When a freestanding (101)-oriented ZrO2 thin film 6 cation layers thick, cut from the ferroelectric orthorhombic Pca2_1 phase (polar axis c, with 3 H2O taken up on each face and 1 × (H⁺ taken off on the positive face and H⁺ added on the negative face) per 37 Å² cell) is calculated with HSE06 on r2SCAN+rVV10 geometries (remark: not checked against measurements; sensitive to the arrangement of H; the k-mesh can miss a band edge), the electron affinity (from the bulk band edge, polarization's positive face) is 0.67 eV and the electron affinity (from the bulk band edge, polarization's negative face) is 0.95 eV. We ran r2SCAN+rVV10 on a freestanding (001)-oriented Hf0.5Zr0.5O2 thin film 4 cation layers thick, cut from the ferroelectric orthorhombic Pca2_1 phase (polar axis c, Hf and Zr in alternate planes, with 2 H2O taken up on each face per 26 Å² cell) (remark: not checked against measurements; it may have no barrier to the lower form; sensitive to the arrangement of H; only metastable; the k-mesh can miss a band edge) and found that its electron affinity (from the bulk band edge, polarization's positive face) is 0.22 eV and its electron affinity (from the bulk band edge, polarization's negative face) is 0.79 eV.